First-principles data

DD-r2SCANH with spin-orbit coupling gives tetragonal In2S4Te (space group #87) a computed bandgap of 2.7 eV. r2SCAN+rVV10 predicts that cubic IrPrTe (space group #216) has a formation energy per atom of -0.9 eV atom⁻¹. the study of a defect in HSE06 (with r2SCAN+rVV10's lattice and size correction) gives Cl on S's site in K2MgP2S6 (space group P21/c) an EC − ED of the dopant (HSE06) of 2.52 eV, an EA − E_VBM of the defect (HSE06) of 1.76 eV and a HSE06 depth of the defect's deepest level from the nearer band edge of 1.76 eV. vdW-DF-cx predicts that hexagonal AlCdF6Li (space group #182) has a formation energy per atom of -3.0 eV atom⁻¹.